First-principles data

SrAu4S3 (C2/m, #12)
functional: r2SCAN
theoretical density: 8.02 g/cm3
decomposition energy (negative if stable): 35 meV/atom
cohesive energy: 3.71 eV per atom

CuV2S4 (F-43m)
functional: PBEsol
theoretical density: 4.37 g/cm3
electronic DOS g(EF): 0.44 per eV per atom
measured: CuV2S4 (spinel, Fd-3m): density 4.12 g/cm³ (X-ray density)

Bi3NbO5 (P-1, #2)
functional: r2SCAN+rVV10
theoretical density: 8.42 g/cm3
decomposition energy (negative if stable): 45 meV/atom
cohesive energy: 4.96 eV per atom
electronic DOS g(EF): 0.08 per eV per atom

SiB2O5 (P3121, #152)
functional: r2SCAN+rVV10
theoretical density: 2.49 g/cm3
decomposition energy (negative if stable): 33 meV/atom
cohesive energy: 6.68 eV per atom

ε-Fe2O3
functional: r2SCAN+U
theoretical density: 4.97 g/cm3
measured: Fe2O3 (hematite, R-3c): density 5.2 g/cm³ (298 K)

LaMnF6 (Pnma, #62)
functional: r2SCAN+U
theoretical density: 4.82 g/cm3
decomposition energy (negative if stable): 45 meV/atom

Co5Pd3 (P4/mmm, #123)
functional: r2SCAN
theoretical density: 10.18 g/cm3
decomposition energy (negative if stable): 13 meV/atom
cohesive energy: 4.49 eV per atom
electronic DOS g(EF): 0.78 per eV per atom

Cs4Li2Cu4CoAlF24 (P1, #1)
functional: r2SCAN+U
theoretical density: 4.31 g/cm3

La2CoTiAsN3 (P4/nmm, #129)
functional: r2SCAN
theoretical density: 6.69 g/cm3
decomposition energy (negative if stable): -98 meV/atom
cohesive energy: 5.79 eV per atom
electronic DOS g(EF): 0.14 per eV per atom

ScAlTiO5 (Pnnm, #58)
functional: r2SCAN
theoretical density: 3.15 g/cm3
decomposition energy (negative if stable): 100 meV/atom
cohesive energy: 6.70 eV per atom

MnRuCu3As (Pm, #6)
functional: r2SCAN
theoretical density: 8.82 g/cm3
decomposition energy (negative if stable): 48 meV/atom
cohesive energy: 4.16 eV per atom
electronic DOS g(EF): 0.29 per eV per atom

W4MnSi2 (C2/m, #12)
functional: r2SCAN
theoretical density: 14.00 g/cm3
decomposition energy (negative if stable): 202 meV/atom
cohesive energy: 6.33 eV per atom
electronic DOS g(EF): 0.44 per eV per atom